- CoHf3Te6 (R-3): r2SCAN meta-GGA ρ 8.33 g/cm^3, energy above the convex hull of competing phases 98 meV atom⁻¹, cohesive energy (E_coh) 4.54 eV atom⁻¹, total density of states (TDOS) at EF 0.36 per eV per atom
- Sn4Cd2Cu8GdLiSe4S12 (Pm, #6): r2SCAN meta-GGA ρ 4.95 g/cm^3, energy above the convex hull of competing phases 54 meV atom⁻¹, cohesive energy (E_coh) 3.66 eV atom⁻¹
- NbFeO4 (I41md, #109): r2SCAN+U ρ 5.28 g/cm^3, energy above the convex hull of competing phases 32 meV atom⁻¹
- Sn4HfO6 (P-421c, #114): r2SCAN meta-GGA ρ 5.20 g/cm^3, energy above the convex hull of competing phases 95 meV atom⁻¹, cohesive energy (E_coh) 5.27 eV atom⁻¹
- scheelite-type ZrGeO4: r2SCAN meta-GGA ρ 6.02 g/cm^3, energy above the convex hull of competing phases -15 meV atom⁻¹, cohesive energy (E_coh) 6.29 eV atom⁻¹
- Ni4Pt5 (I4/mmm): r2SCAN meta-GGA ρ 16.61 g/cm^3, energy above the convex hull of competing phases 41 meV atom⁻¹, cohesive energy (E_coh) 5.31 eV atom⁻¹, total density of states (TDOS) at EF 1.19 per eV per atom
- Hf3TeS (P4/nmm, #129): r2SCAN+D4 ρ 10.64 g/cm^3, total density of states (TDOS) at EF 0.379 per eV per atom
- Ru15WTi16 (Fm-3m, #225): r2SCAN meta-GGA ρ 8.83 g/cm^3, energy above the convex hull of competing phases 7 meV atom⁻¹, cohesive energy (E_coh) 6.33 eV atom⁻¹, total density of states (TDOS) at EF 0.25 per eV per atom
- LaGe3 (R-3m, #166): r2SCAN meta-GGA ρ 6.75 g/cm^3, energy above the convex hull of competing phases 101 meV atom⁻¹, cohesive energy (E_coh) 4.36 eV atom⁻¹, total density of states (TDOS) at EF 0.43 per eV per atom
- Mo8Ni7NaO32 (P1, #1): r2SCAN meta-GGA ρ 5.56 g/cm^3, energy above the convex hull of competing phases 21 meV atom⁻¹, cohesive energy (E_coh) 5.37 eV atom⁻¹
- V2O5 (P42/m, #84): r2SCAN+U+rVV10 ρ 3.89 g/cm^3, energy above the convex hull of competing phases 60 meV atom⁻¹ [lab value: V2O5 (Pmmn): density 3.36 g/cm³ (293 K)]
- Na2La2Ag(BO3)3 (Ima2): r2SCAN meta-GGA ρ 4.66 g/cm^3, energy above the convex hull of competing phases 35 meV atom⁻¹, cohesive energy (E_coh) 6.03 eV atom⁻¹